DFT results

Compound  Space group  Method  Result
LiPbO(OH)  P4/nmm, No. 129  r2SCAN, averaged at 300 K  mean hole mass 0.73 mₑ
tetragonal Sr$_2$MgTeO$_6$  -  r2SCAN, averaged at 300 K  mean hole mass 1.90 mₑ
YZnAsO  P4/nmm  a calculation of effective masses (r2SCAN on HSE06's structure, without spin-orbit coupling)  mean hole mass 0.41 mₑ; density-of-states mass of the electrons 2.60 mₑ; electron mass in the lightest direction 0.80 mₑ; electron mass in the heaviest direction 0.93 mₑ; electrons' distance to the next band at their edge 0.11 eV; density-of-states mass of the holes 2.89 mₑ
ordered HfSe$_{1.5}$S$_{1.5}$  Pm, No. 6  r2SCAN+D4, averaged at 300 K  mean hole mass 1.47 mₑ
Ag2WS4  I-42m  r2SCAN, averaged at 300 K  mean hole mass 1.13 mₑ
mercurous bromide (HgBr)  I4/mmm, No. 139  r2SCAN+D4, averaged at 300 K  mean hole mass 0.98 mₑ
silicon diiodide (SiI$_2$)  P$\bar{3}$m1, No. 164  r2SCAN+rVV10, averaged at 300 K  mean hole mass 0.97 mₑ
bismuth sulfoiodide (BiSI)  P3m1, No. 156  a calculation of effective masses (r2SCAN on HSE06+D3's structure, without spin-orbit coupling)  mean hole mass 0.85 mₑ; density-of-states mass of the electrons 2.45 mₑ; electron mass in the lightest direction 1.16 mₑ; electron mass in the heaviest direction 1.61 mₑ; electrons' distance to the next band at their edge 0.69 eV; density-of-states mass of the holes 3.71 mₑ
In$_2$GaSbSe$_3$  P3m1, No. 156  r2SCAN+rVV10, averaged at 300 K  mean hole mass 0.37 mₑ
Na$_4$BiInO$_6$  C2, No. 5  a calculation of effective masses (r2SCAN on HSE06's structure, without spin-orbit coupling)  mean hole mass 11.51 mₑ; density-of-states mass of the electrons 0.39 mₑ; electron mass in the lightest direction 0.38 mₑ; electron mass in the heaviest direction 0.44 mₑ; electrons' distance to the next band at their edge 3.86 eV; density-of-states mass of the holes 23.61 mₑ
lanthanum gallate (LaGaO$_3$)  Pm$\bar{3}$m, No. 221  a calculation of effective masses (r2SCAN on HSE06's structure, without spin-orbit coupling)  mean hole mass 1.55 mₑ; density-of-states mass of the electrons 1.00 mₑ; electron mass in the lightest direction 0.65 mₑ; electron mass in the heaviest direction 0.65 mₑ; electrons' distance to the next band at their edge 0.00 eV; density-of-states mass of the holes 13.18 mₑ
HfNBr  Pmmn  a calculation of effective masses (r2SCAN on HSE06+D3's structure, without spin-orbit coupling)  mean hole mass 0.66 mₑ; density-of-states mass of the electrons 1.44 mₑ; electron mass in the lightest direction 0.32 mₑ; electrons' distance to the next band at their edge 1.10 eV; density-of-states mass of the holes 1.28 mₑ; hole mass in the lightest direction 0.37 mₑ